Simulation summary

With r2SCAN+rVV10, we obtain for layered hexagonal (held flat) AlN with Dy on 4.17% of the cation sites (stress-free, one quasi-random Al46Dy2N48 cell) an average volume per cation of 20.01 Å^3 and an axial ratio c/a of 1.264.
With r2SCAN+rVV10, we obtain for polar orthorhombic (Pca21) ZrO2 with La on 6.25% of the cation sites and W on 3.12% of the cation sites (stress-free, one quasi-random Zr29La2WO64 cell) an average volume per cation of 34.61 Å^3 and a mean polar shift of the anions from ideal fluorite positions of 0.278 Å.
With r2SCAN+rVV10, we obtain for (Al, Si)-codoped Hf0.5Zr0.5O2 in the antipolar Pbca structure (12.5% and 6.25% cation substitution, respectively, with compensating vacancies at 3.12% of O sites) (zero pressure, one Hf13Zr13Al4Si2O62 SQS) an average volume per cation of 32.26 Å^3.
Calculations on Lu-substituted wurtzite AlN (41.7% cation-site substitution) (zero stress, single Al28Lu20N48 SQS, homogeneous polarization switching via the nonpolar h-BN-like phase) with r2SCAN+rVV10 yield a transition-state cell volume normalized per cation site of 24.40 Å^3, an axial ratio c/a at the transition state of 1.265 and a theoretical band gap Eg (at the transition state) of 1.74 eV.
With r2SCAN+rVV10, we obtain for wurtzite GaN co-doped with Mg (4.17% of cation sites) and Zr (4.17% of cation sites) (zero stress, single Ga44Mg2Zr2N48 SQS, homogeneous polarization switching via the nonpolar h-BN-like phase) a transition-state cell volume normalized per cation site of 22.51 Å^3, an axial ratio c/a at the transition state of 1.406 and a theoretical band gap Eg (at the transition state) of 1.86 eV.
With r2SCAN+rVV10, we obtain for polar orthorhombic (Pca21) Hf0.5Zr0.5O2 with Ga on 6.25% of the cation sites and compensating vacancies on 1.56% of the O sites ((001) film at 0% biaxial strain, one quasi-random Hf15Zr15Ga2O63 cell) an average volume per cation of 33.34 Å^3, a mean polar shift of the anions from ideal fluorite positions of 0.247 Å and a mean biaxial stress (tension positive) of 0.0 GPa.
With r2SCAN+rVV10, we obtain for polar orthorhombic Hf0.5Zr0.5O2 (space group 29) with cation-site Ca at 6.25% and compensating O vacancies on 3.12% of the O sublattice ((111) film, 0% epitaxial strain, one Hf15Zr15Ca2O62 SQS supercell) an average volume per cation of 33.85 Å^3, a mean polar shift of the anions from ideal fluorite positions of 0.264 Å and a mean biaxial stress (tension positive) of 0.1 GPa.
With r2SCAN+rVV10, we obtain for wurtzite GaN co-doped with Ca (8.33% of cation sites) and Zr (8.33% of cation sites) (zero pressure, one Ga40Ca4Zr4N48 SQS) an average volume per cation of 24.14 Å^3, an axial ratio c/a of 1.600 and an average internal parameter u of 0.3818.
With r2SCAN+rVV10, we obtain for polar orthorhombic ZrO2 (space group 29) with cation-site Mg at 6.25% and compensating O vacancies on 3.12% of the O sublattice (stress-free cell, one SQS of composition Zr30Mg2O62, uniform +P to -P reversal, polar ↔ spacer layers) a transition-state cell volume normalized per cation site of 33.87 Å^3 and a theoretical band gap Eg (at the transition state) of 4.12 eV.
With r2SCAN+rVV10, we obtain for the polar o-phase of Hf0.5Zr0.5O2 (Pca2₁) ((101) film, -3% epitaxial strain, one Hf16Zr16O64 SQS supercell) an average volume per cation of 32.38 Å^3, a mean polar shift of the anions from ideal fluorite positions of 0.309 Å and a mean biaxial stress (tension positive) of -13.2 GPa.
With r2SCAN+rVV10, we obtain for polar orthorhombic (Pca21) ZrO2 with Sc on 6.25% of the cation sites and compensating vacancies on 1.56% of the O sites ((001) film at -3% biaxial strain, one quasi-random Zr30Sc2O63 cell) an average volume per cation of 32.56 Å^3, a mean polar shift of the anions from ideal fluorite positions of 0.294 Å and a mean biaxial stress (tension positive) of -14.8 GPa.
Calculations on wurtzite AlN:Hf with 18.8% cation-site substitution and 6.25% of cation sites vacant for charge compensation (zero pressure, one Al36Hf9N48 SQS) with r2SCAN+rVV10 yield an average volume per cation of 22.17 Å^3, an axial ratio c/a of 1.536 and an average internal parameter u of 0.3997.